Within r²SCAN, the (11-20) surface of CuNiO3 (R3c) (remark: may be polar) is found to have a surface energy of 1.40 J/m².

The (30-32) facet of CsMgBe3F9 (P-6c2) was studied in r²SCAN, where its surface energy equals 0.65 J/m².

Within r²SCAN, the (131) facet of Nb3CrMn2AlSi2 (Amm2) is found to have a surface energy of 2.09 J/m².

Within r²SCAN, the (312) facet of Co2B (I4/mcm) is found to have a surface energy of 2.78 J/m².

The (01-12) facet of beta-Ca3N2 was studied in r²SCAN, where its surface energy equals 0.91 J/m².

The (10-17) facet of AcFeNi2 (R-3m) was studied in GGA-PBEsol, where its surface energy equals 1.54 J/m².

The (1-12) facet of Ag2VCO2F6 (P-1) was studied in r²SCAN, where its surface energy equals 0.12 J/m².

The (10-1) surface of BiInSe2 (C2/m) was studied in r2SCAN+rVV10, where its surface energy equals 0.38 J/m².

Within r²SCAN, the (0001) facet of Mo2N3 (P63/mmc) is found to have a surface energy of 0.06 J/m².

The (331) surface of Sr6Sn2NF (Fm-3m) was studied in r2SCAN+rVV10, where its surface energy equals 0.88 J/m².

Within r²SCAN, the (110) facet of Ni2CrS4 (Imma) is found to have a surface energy of 0.68 J/m².

The (11-3) facet of Nd2AlMoO6 (P21/c) was studied in r²SCAN, where its surface energy equals 1.50 J/m².

Within r²SCAN, the (1-11) surface of Bi3TaO8 (P-1) is found to have a surface energy of 0.75 J/m².

Within r²SCAN, the (001) facet of V3O7 (C2/c) is found to have a surface energy of 0.60 J/m².

Within r²SCAN, the (102) facet of LaMg2H7 (P41212) is found to have a surface energy of 0.64 J/m².

Within r²SCAN, the (1-13) facet of KLiLa5MoTc4O18 (P1) is found to have a surface energy of 1.35 J/m².